With DFT (r2SCAN), we obtain for Hf replacing Mg in MgO a net atomic charge of Hf from Bader analysis, defect charge state +2 of 2.63 e, a net atomic charge of Hf from Bader analysis, defect charge state +1 of 2.08 e and a net atomic charge of Hf from Bader analysis, defect charge state 0 of 1.53 e.

With r2SCAN+rVV10, we obtain for a free-standing wurtzite (P6_3mc) AlN(11-20) slab with 10 cation layers (27 Å² surface cell, 1 NH3 added to each of the top and bottom faces) (remark: not checked against measurements) a mean d(M–N_3c) at the surface of 1.81 Å, an average Bader charge of 3-fold coordinated surface N of -2.32 e, an average bond length of surface NH bridging 3 metal atoms of 1.88 Å, an average Bader charge per surface NH group with 3 cation neighbors of -1.65 e, a mean metal–ligand bond length of surface NH2 species attached to 1 metal centre of 1.83 Å and an average q_Bader of surface NH2 bound to 1 cation of -0.79 e.

With DFT-PBEsol, we obtain for Σ5 [001] symmetric tilt GB with (310) boundary plane in fcc Al (remark: the same calculation in r2SCAN missed its lab check) a grain boundary energy of 0.532 J m⁻².

With transition-state theory on ωB97M-V//r2SCAN+rVV10, we obtain for RuO4 adsorbed on a full inhibitor layer of (dimethylamino)trimethylsilane (bound by SiMe3(NMe2) + H* → SiC3H9* + C2H7N; 0.7 per nm²) on methylated amorphous SiO2 (a model of SiOCH), with 2.8 Si-CH3 and 1.4 OH per nm² (1.45 nm² cell, gas at 10 Pa) (remark: not checked against measurements; one patch of a glass that a learned potential made; the slab may have a lower form; with estimated vibrations) a log10 of the fractional coverage of physisorbed or chemisorbed intact molecules in equilibrium with the gas at 250 °C, not counting reactions of -6.6.

Calculations on a free-standing wurtzite (P6_3mc) GaN(0001) slab with 3 cation layers (3 each of F⁻ and H⁺ adsorbed on the positive and negative surfaces, respectively, per 2×2 cell of 35 Å²) with one-shot HSE06 on r2SCAN+rVV10 orbitals and geometries (remark: not checked against measurements; sensitive to the arrangement of H; the k-mesh can miss a band edge) yield an electron affinity from the bulk CBM at the positive polar surface of 4.87 eV and an electron affinity E_vac − E_C (bulk E_C, surface with negative bound polarization charge) of 1.75 eV.

Calculations on Os replacing Ga in InGaZnO4 in P2/m (cation-ordered structure, total magnetic moment 1 μB for q = +2 and 0 μB for q = +1) with DD-r2SCAN + one-dimensional multiphonon theory with HSE06 coupling (remark: the spin is unsure; other routes probably dominate; such values missed their lab check badly, and real capture can be far faster) yield an electron capture cross section by direct multiphonon emission at 300 K for the defect in charge state +2 of 1e-17 cm².

With hybrid DFT (HSE06), we obtain for Cd-substituted polar orthorhombic ZrO2 with Cd on 3.12% of cation sites and 1.56% of the O sites vacant to compensate it (zero stress, one Zr31CdO63 special quasirandom structure (SQS)) (remark: not checked against measurements) a theoretical E_gap (counting any defect levels) of 4.73 eV.

Calculations on the reaction [C2H5O]* + MoF6 → F* + [C2H5O]MoF5 at a full inhibitor layer of ethanol (bound by EtOH → C2H5O* + ½ H2; 6.7 per nm²) on TiN (100), bare (1.78 nm² periodic slab, gas held at 10 Pa) with transition-state theory on r2SCAN+rVV10 (remark: not checked against measurements; each molecule is taken to wait as the bound ion; from a constrained structure, not a true saddle; with estimated vibrations) yield a log10 of the reactive sticking probability at 400 °C of -0.7.